Simulation summary

Within RPBE-D3//r2SCAN+rVV10, H2S on mono-H-terminated Si(100)-(2×1), both dimer atoms carrying one H each (molecular adsorbate, areal density 0.85 nm⁻²) (remark: not checked against measurements) is found to have an adsorption energy (negative if bound) of -0.18 eV.